DFT results

| formula | symmetry | theory | polycrystalline shear modulus in the Voigt-Reuss-Hill approximation [GPa] | VRH Young's modulus [GPa] | stiffness matrix element C11 [GPa] | stiffness matrix element C12 [GPa] | stiffness matrix element C13 [GPa] | stiffness matrix element C33 [GPa] |
|---|---|---|---|---|---|---|---|---|
| Cs2ScAlF4Cl4 | #139 | PET-MAD-S 1.6 (machine-learned potential) | 28.17 | 70.87 | 89.67 | 48.45 | 25.66 | 70.20 |